Computed values

Bi$_2$Ag$_2$O$_2$SSe (P4mm, #99), Te-for-Se substitution, 1 in 4
functional: PET-OMat-S (machine-learned potential)
remark: doubtful: it includes the strain energy of another functional's geometry
energy of substitution: 0.35 eV

AgPt (Pmmn, #59), Au-for-Ag substitution, 1 in 16
functional: OFR2
remark: doubtful: it includes the strain energy of another functional's geometry
energy of substitution: 0.07 eV

TaAgS$_3$ (Cmcm, #63), Pt-for-Ag substitution, 1 in 6
functional: r2SCAN+SOC
remark: doubtful: it includes the strain energy of another functional's geometry
energy of substitution: 1.21 eV

AgBC$_4$N$_4$ (P$\bar{4}$3m, #215), Cl-for-Ag substitution, 1 in 4
functional: DFT-PBEsol
energy of substitution: 1.87 eV

6R-TaSe2 (R3m), Sn substituting for Ta (site 2 of 2), 1 in 8
functional: DFT-r2SCAN
remark: doubtful: it includes the strain energy of another functional's geometry
energy of substitution: 3.33 eV

PtRhSr$_6$ (P$\bar{3}$1c, #163), Al-for-Pt substitution, 1 in 4
functional: r2SCAN+SOC
energy of substitution: 2.32 eV

MgHfZn2 (Fm-3m), Ga substituting for Zn, 1 in 16
functional: r2SCAN+SOC
energy of substitution: -0.03 eV

Pt$_9$YMg$_2$ (P4/mmm, #123), Cd-for-Mg substitution, 1 in 4
functional: DFT-PBEsol
energy of substitution: 1.56 eV

ZnNi$_4$Y$_2$As$_3$ (C222, #21), Cu-for-Ni substitution (site 2 of 3), 1 in 12
functional: MACE-MPA-0 (machine-learned potential)
energy of substitution: 0.50 eV

Pd$_5$Mg (R32, #155), Au-for-Pd substitution (next to 2 Mg and 10 Pd), 1 in 20
functional: r2SCAN-L
remark: doubtful: it includes the strain energy of another functional's geometry
energy of substitution: -0.20 eV

vacancy-ordered double perovskite Rb2PtCl6 (Fm-3m), K substituting for Rb, 1 in 8
functional: SevenNet-l3i5 (machine-learned potential)
energy of substitution: 0.10 eV

AlZn$_2$Pt (P6$_3$/mmc, #194), Sn-for-Al substitution, 1 in 8
functional: GAM
energy of substitution: 0.28 eV

Ni$_4$TiP$_2$ (P4$_2$/mnm, #136), Te-for-P substitution, 1 in 8
functional: BEEF-vdW
energy of substitution: 2.37 eV

delta′-NbN (P6$_3$/mmc, #194), H-for-N substitution, 1 in 18
functional: DFT-HSE06
energy of substitution: 3.24 eV

Ti$_3$Ge (Pm$\bar{3}$n, #223), Sb-for-Ge substitution, 1 in 8
functional: DFT-PBEsol
energy of substitution: 0.22 eV

CdKCO$_3$F (P$\bar{6}$c2, #188), Rb-for-K substitution, 1 in 6
functional: DFT-PBEsol
energy of substitution: 0.03 eV

NiSr$_2$Si$_3$ (Pmm2, #25), Fe-for-Ni substitution, 1 in 4
functional: r2SCAN+rVV10
energy of substitution: 1.13 eV

Ti$_3$Zr$_2$HfN$_6$ (P2/m, #10), C-for-N substitution (next to 4 Ti and 2 Zr), 1 in 12
functional: rev-vdW-DF2
remark: doubtful: it includes the strain energy of another functional's geometry
energy of substitution: 1.70 eV

PdTi$_4$ (I4/mmm, #139), Nb-for-Ti substitution (next to 1 Pd and 13 Ti), 1 in 20
functional: PET-OMat-S (machine-learned potential)
energy of substitution: -0.01 eV

NbS (P$\bar{3}$m1, #164), Ti-for-Nb substitution, 1 in 18
functional: SG4
energy of substitution: -1.02 eV

tetradymite-type Bi$_2$Te$_2$Se, Sc-for-Bi substitution, 1 in 14
functional: DFT (LDA)
remark: doubtful: it includes the strain energy of another functional's geometry
energy of substitution: -2.68 eV

Sn$_2$Pd$_9$Pt (P4/mmm, #123), Bi-for-Sn substitution, 1 in 4
functional: PET-OMat-S (machine-learned potential)
energy of substitution: 1.04 eV

α-quartz GeO$_2$ (P3$_1$21, #152), Fe-for-Ge substitution, 1 in 9
functional: vdW-DF-cx
remark: doubtful: it includes the strain energy of another functional's geometry
energy of substitution: 2.40 eV

SC16 GaAs (Pa$\bar{3}$, #205), Cd-for-Ga substitution, 1 in 16
functional: WC
remark: doubtful: it includes the strain energy of another functional's geometry
energy of substitution: 0.58 eV

Zr$_4$S$_5$SeTe$_2$ (Pm, #6), N-for-S substitution (site 5 of 5), 1 in 15
functional: optB88-vdW
remark: doubtful: it includes the strain energy of another functional's geometry
energy of substitution: 0.77 eV

SnPt$_5$Sb (P4/mmm, #123), Pb-for-Sb substitution, 1 in 4
functional: SevenNet-0 (machine-learned potential)
energy of substitution: 0.97 eV

TiZr$_2$Si$_2$ (P4/mbm, #127), vanadium-for-Ti substitution, 1 in 6
functional: r2SCAN-L
remark: doubtful: it includes the strain energy of another functional's geometry
energy of substitution: 0.48 eV

CuBS$_2$ (I$\bar{4}$2d, #122), Bi-for-Cu substitution, 1 in 8
functional: DFT-HSE06
remark: doubtful: it includes the strain energy of another functional's geometry
energy of substitution: 6.23 eV

MoTa$_6$ (R$\bar{3}$m, #166), W-for-Ta substitution (next to 3 Mo and 11 Ta), 1 in 24
functional: DFT-HSE06
energy of substitution: 0.08 eV

Al$_6$N$_2$P$_3$As (Cm, #8), Zn-for-Al substitution (site 6 of 6), 1 in 18
functional: DFT-PBEsol
energy of substitution: 1.25 eV

AlHfC$_2$ (P4/mmm, #123), Zn-for-Al substitution, 1 in 8
functional: SCAN+rVV10
remark: doubtful: it includes the strain energy of another functional's geometry
energy of substitution: 2.24 eV

Ag$_2$GeSTe$_2$ (Cm, #8), Hg-for-Ag substitution, 1 in 12
functional: optPBE-vdW
remark: doubtful: it includes the strain energy of another functional's geometry
energy of substitution: 0.10 eV